DFT results

Formula & Symmetry & Theory & Conduction-band effective mass [m_0] \\
\hline
Ba₅SrZrO₈ & Immm, No. 71 & DFT-r2SCAN & 0.67 \\
CaTlInCl₄ & Cm, No. 8 & optPBE-vdW & 0.67 \\
SnGe₃SeTe₃ & Pm, No. 6 & rVV10 & 0.22 \\
Rb₂TlInTe₂ & Pm, No. 6 & DFT (LDA) & 0.60 \\
Na₂ScInI₆ & R3, No. 146 & WC & 1.28 \\
LaGaOSe₂ & Pbcm, No. 57 & HSE12s+SOC & 0.48 \\
Cs5AgCl4 & I4/mmm & DFT-PBEsol & 0.36 \\
CsRb₂AgF₄ & Imm2, No. 44 & DFT (LDA) & 0.61 \\
CaAl₂Se₄ & I4̄, No. 82 & DFT-r2SCAN & 0.26 \\
KLuO2 & P63/mmc & DFT-PBEsol & 0.39 \\
YLuPBiO8 & I-4m2 & TASK & 0.80 \\
Hf₃S₄Se₂ & P3m1, No. 156 & PBEsol+SOC & 0.55 \\
CaCu2SiO4 & I-42m & DFT-r2SCAN & 0.41 \\
W4Se5STe2 & Cm & r2SCAN+rVV10 & 0.45 \\
SrPbCu₄O₄ & I4̄m2, No. 119 & DFT-PBEsol & 0.74 \\
PbAl₂S₄ & I422, No. 97 & optB88-vdW & 0.31 \\